Calculated properties

Within HSE06, tetragonal Sr2NiO2Cl2 [No. 139] (spins alternating (110) planes) (remark: doubtful: the run may have ended in a false, metastable or unconverged electronic or spin state) is found to have a maximum local spin moment of 0.000 μ_B.
SrSbVO5 [P-1] (-3% biaxial strain in the (100) plane) was studied in LDA, where its electron band mass equals 2.13 m_0.